Calculations on La on Ta's site in amorphous TaB2 (mean over sites) with r²SCAN (remark: not checked against measurements; a learned potential made the glass; other atoms move most in some hops; some hops differ from the host atom's; only 2 sites gave a value; sites were chosen for an easy hop of the host's atom) yield an activation energy of the vacancy hop relative to that of Ta itself (difference in barriers minus vacancy binding) of -1.84 eV.
With r²SCAN, we obtain for Ta-site Zn in amorphous Ru50Ta50 (mean over sites) (remark: this method missed its lab check; a learned potential made the glass; only 2 sites gave a value; sites were chosen for an easy hop of the host's atom) an activation energy of the vacancy hop relative to that of Ta itself (difference in barriers minus vacancy binding) of -0.62 eV.